Computed values

Formula & Symmetry & Case & Theory & Remark & Result \\
\hline
ScRe$_2$O$_6$ & P2$_1$/c & relaxed using the r2SCAN functional, b the shortest axis and a the longest & r2SCAN + spin-orbit coupling + Boltzmann transport with a constant relaxation time & the same calculation in r2SCAN missed its lab check on Hall coefficients for a constant mean free path; so anisotropic that a polycrystal's value can lie far from the mean & ordinary weak-field Hall coefficient at 295 K (negative if electron-like) (averaged over directions) -7.35 ×10⁻¹⁰ m³/C \\
SiIN(C(CH$_3$)(NCH$_3$))(CH$_3$)* → SiN(C(CH$_3$)(NCH$_3$))(CH$_3$)* + I* on Si-terminated RhSi(011) (MnP-type, b < a < c) & - & - & harmonic transition-state theory on r2SCAN+rVV10//rev-vdW-DF2 & the same calculation in rev-vdW-DF2 missed its lab check on barriers & log10 of the forward rate constant in s⁻¹ (200 °C) 10.1; log10 of the forward rate constant in s⁻¹ (300 °C) 10.6; log10 of the forward rate constant in s⁻¹ (400 °C) 11.0; log10 of the backward rate constant in s⁻¹ (300 °C, per site at unit coverages) 10.2 \\
free-standing HfO$_2$ slab (parent phase: polar orthorhombic Pca21, orientation: (011), cation layers: 8) & - & [001] polar axis, nitrogen replacing surface oxygen, 1 × (2 N for 3 O) per face per 37 Å² & one-shot HSE06 on r2SCAN+rVV10 orbitals and geometries & not checked against measurements; the k-mesh can miss a band edge & electron affinity (from the bulk band edge, polarization's positive face) 0.30 eV; electron affinity (from the bulk band edge, polarization's negative face) 1.46 eV \\
amorphous In-Ga-Zn oxide (In:Ga:Zn = 3:1:2) & - & O atom (bonded to 3 In; to 3 In and 1 Ga without the defect; 2.76 Å from the defect) at interstitial H (charge +1; as a hydroxyl; nearest metals In at 2.6 Å, In at 2.6 Å, In at 2.7 Å, Ga at 2.8 Å and Ga at 2.9 Å) & HSE06 on r2SCAN geometries & such values missed their lab check; a learned potential made the glass & quadrupole coupling C_Q of ¹⁷O 3.77 MHz \\
low quartz (SiO$_2$) & - & F$_{\mathrm{O}}$ center, net spin moment: 1 μB for charge 0, 0 μB for charge -1, metastable defect configuration for charge -1 & HISS & one charge is never the lowest (negative U); such values missed their lab check & vertical emission energy if radiative (electron capture at charge 0) 0.35 eV; vertical photoionization energy (electron release from charge -1) 3.76 eV; vertical emission energy if radiative (hole capture at charge -1) 5.21 eV; vertical photoionization energy (hole release from charge 0) 8.62 eV \\
Ru_4 cluster on the clean α-Al$_2$O$_3$(0001) surface & - & unreacted adsorbed state & HSE06+D3(BJ)//r2SCAN+rVV10 & the same calculation in r2SCAN+rVV10 missed its lab check; the program warned about an electronic state; the flat form isn't level & energy of the heaped or upright form less the flat-lying form 0.96 eV \\
free-standing ZrO$_2$ slab (parent phase: polar orthorhombic Pca21, orientation: (010), cation layers: 6) & - & polar axis along c, 1 O replaced by NH on each surface per 27 Å² cell & r2SCAN+rVV10 & the same calculation in HSE06 missed its lab check; sensitive to the arrangement of H; the k-mesh can miss a band edge & ionisation energy (from the bulk band edge, mean of both faces) 6.81 eV \\
gas-phase reaction BMe2 → BMe + Me & - & - & a collision-limit estimate on ωB97M(2)//PBE0-D3(BJ) & not checked against measurements & log10 of an upper bound on the high-pressure rate constant in s⁻¹ (200 °C) -18.1; log10 of an upper bound on the high-pressure rate constant in s⁻¹ (300 °C) -12.0; log10 of an upper bound on the high-pressure rate constant in s⁻¹ (400 °C) -7.7 \\